{"compound": "Zn₂HfSiO₆", "space_group": "R3", "method": "SevenNet-l3i5+D3(BJ) (machine-learned potential)", "lowest optical phonon frequency at Γ (imaginary shown as negative) [cm⁻¹]": 78.60}
{"compound": "C54-TiSi₂", "system": "+1.6% biaxial strain in the (100) plane", "method": "HSEsol", "average DOS within approximately ±0.2 eV of the Fermi level [states/eV per atom]": 0.299}